MoCl5* + SiH3* → MoCl4* + SiH3Cl* on Mo(321) by optB88-vdW//rev-vdW-DF2 (remark: this method puts whole depositions too far uphill) → ΔE_rxn (species adsorbed separately) 0.55 eV